DFT results

## WTa$_2$C$_2$Si (space group I4mm)
PBEsol results
incompressibility: 237 GPa

## Sc$_3$SbTe$_2$ (space group Immm)
PBEsol results
incompressibility: 70 GPa

## Sn$_3$ZnPb$_2$Se$_6$ (space group C2/m)
PBEsol results
incompressibility: 43 GPa

## Hf$_2$N$_2$S (space group Immm)
PBEsol results
incompressibility: 146 GPa

## V$_3$Nb$_3$Hf$_2$S$_{12}$ (space group P1)
HSE03 results
incompressibility: 53 GPa

## In3GaP2Sb2 (space group Cm)
MACE-MPA-0 (machine-learned potential) results
incompressibility: 50 GPa

## VIrCo (space group P63/mmc)
HSE06 results
incompressibility: 320 GPa

## Na$_2$CsAs (space group Fm$\bar{3}$m)
PBEsol results
incompressibility: 21 GPa